- Pd<sub>2</sub>NiSi<sub>6</sub> (P-3m1, No. 164): PBEsol volume 14.9 Å³ per atom
- ordered Ba<sub>0.5</sub>Ca<sub>0.5</sub>Se (P6<sub>3</sub>/mmc, No. 194): r2SCAN calculated smallest direct gap 2.857 eV